Computed values

Within r²SCAN, CsAgPbF6 in P312 is found to have an in-plane (ab) electron effective mass of 1.0 m0 and a c-axis electron effective mass of 1.4 m0.
Within r²SCAN, Ca2GdBiO6 in R3 is found to have an in-plane (ab) electron effective mass of 0.70 m0 and a c-axis electron effective mass of 0.68 m0.
LaYNpO6 in P-31c was studied in r²SCAN, where its in-plane (ab) electron effective mass equals 27 m0.
Within r²SCAN+rVV10, K4H3Br in P-3m1 is found to have an in-plane (ab) electron effective mass of 0.70 m0 and a c-axis electron effective mass of 0.40 m0.
Tl3YCl6 in C2 was studied in r²SCAN+rVV10, where its electron effective mass at 10° from [10−1] equals 0.72 m0, its electron m* (∥ b) equals 0.89 m0 and its electron effective mass at 3° from [101] equals 0.95 m0.
Within r²SCAN, EuCOB (Ca4EuO(BO3)3) in Cm is found to have a c-axis electron effective mass of 15 m0.
RbSc(SeO3)2 in P6_3mc was studied in r²SCAN, where its in-plane (ab) electron effective mass equals 1.4 m0 and its c-axis electron effective mass equals 22 m0.
Within r²SCAN+rVV10, K5SnBi3 in P21/c is found to have an electron m* (∥ b) of 0.089 m0, an electron effective mass at 17° from [10−1] of 0.13 m0 and an electron effective mass at 22° from [101] of 0.14 m0.
Within r²SCAN+rVV10, C9H20Cl4N4O2Si in P2_1 is found to have an electron effective mass at 15° from [101] of 2.4 m0 and an electron effective mass at 11° from [10−1] of 4.1 m0.
CaW2O6 in C2/m was studied in r²SCAN+U, where its electron m* (∥ b) equals 2.3 m0, its electron effective mass along a direction 6° from [100] equals 3.6 m0 and its electron effective mass in a direction tilted 6 degrees from the perpendicular to the ab plane equals 8.0 m0.
CsMg2In2Cl7 in R32 was studied in r²SCAN+rVV10, where its in-plane (ab) electron effective mass equals 0.71 m0.
Rb4LiI5 in R-3m was studied in r²SCAN+rVV10, where its in-plane (ab) electron effective mass equals 0.35 m0 and its c-axis electron effective mass equals 0.32 m0.